Computed values

ZrRb2Cl2I4 (C2/m), (001) facet, 19.2 Å slab; sX-LDA; computed smallest direct gap 2.543 eV
AgCsSiAs2 (C2/m), neutral Ag vacancy, 30-atom supercell, referenced to the pure elements; DFT-PBEsol; formation enthalpy 0.74 eV
Al2TaTi3N2 (P3m1), O atom occupying a N lattice site (next to 3 Ta and 3 Ti), substituted fraction x = 1/8; DFT-PBEsol; substitution energy -0.52 eV
HfZrNb3MoN6 (Amm2); r2SCAN+SOC; electronic density of states near the Fermi level (within about 0.4 eV) 0.331 states/eV per atom
NiIr4 (I4/m), (100) facet, 8.9 Å slab; DFT-PBEsol; computed band gap Eg 0.00 eV
CaLa4Zn5 (P4/mmm), (110) surface, 7.8 Å film; vdW-DF2; electronic density of states near the Fermi level (within about 0.2 eV) 1.014 states/eV per atom
NiO2 (R-3m), sheet, 3 layers; TASK; ionisation energy 8.48 eV
GaPd2Pt3 (C2/m), (010) facet, 12.5 Å slab; DFT-r2SCAN; computed band gap Eg 0.00 eV
Co5Fe2Ge (Pbam); DFT-PBEsol; lowest optical phonon frequency at Γ (imaginary shown as negative) 66.46 cm^-1
Ni5Cu4 (I4/mmm); MEAM (force field); lowest optical phonon frequency at Γ (imaginary shown as negative) 158.5 cm^-1
ZnPdRh2Sc4 (R-3m); r2SCAN+SOC; electronic density of states near the Fermi level (within about 0.4 eV) 0.554 states/eV per atom
ordered Ba0.5Sr0.125Ca0.375 (P4/mmm), neutral Sr antisite on the Ba site, 32-atom supercell, referenced to the pure elements; PET-OMat-S (machine-learned potential); formation enthalpy 0.01 eV
anti-ThCr2Si2-type BiLa2O2, vanadium atom occupying a La lattice site, substituted fraction x = 1/10; r2SCAN+rVV10; substitution energy 4.19 eV
Ba4CaZn, (101) film, about 8 Å thick (on the ordered crystal's own axes), with Sr for the outermost Ba; DFT-PBEsol (remark: doubtful); separation of the outermost nuclei along the surface normal 7.695 Å; nearest-neighbor distance between a substituted site and the rest of the film 3.848 Å
ordered Hf0.5Ti0.5Pd2 (Cmmm); DFT-HSE06; electronic density of states near the Fermi level (within about 0.4 eV) 0.443 states/eV per atom
UO2F2, H substituting for F in a sheet, 1 in 14; HISS; electron affinity (EA) 4.87 eV
Zr2N2O (C2/m), (100) facet, 15.6 Å slab; SCAN+rVV10; computed smallest direct gap 2.139 eV
ordered LaGa0.8Al0.2 (P4/mmm), (110) facet, 10.5 Å slab; DFT-HSE06 (remark: doubtful: it includes the strain energy of another functional's geometry); surface energy per unit area 0.90 J/m^2
LaSrAsS (R3m), neutral La vacancy, 28-site supercell; DFT-HSE06; computed E_LUMO − E_HOMO 0.432 eV; total spin magnetic moment of the cell 3 μB; largest atomic spin magnetic moment 0.332 μB
NiFe4 (R-3m); DFT-r2SCAN; a-axis lattice constant 2.560 Å; c 31.14 Å; volumetric mass density 7.949 g cm⁻³; average distance from each atom to its closest neighbor 2.525 Å; shortest interatomic distance 2.502 Å
Co6BSi2 (P-62m); PBEsol+SOC; electronic density of states near the Fermi level (within about 0.4 eV) 1.082 states/eV per atom; largest atomic spin magnetic moment 0.892 μB; maximum absolute m_orb over all atomic sites 0.032 μB
Ca2Pt3AuGe4 (P-4m2), neutral B interstitial, 30-atom cell, from the pure elements; DFT-PBEsol; formation enthalpy 2.05 eV
RuPSe (P21/c); sX-LDA; computed smallest direct gap 1.194 eV
Y4SnC2Bi (P-6m2), (11-20) surface, 7.2 Å film; DFT-PBEsol; surface energy per unit area 1.18 J/m^2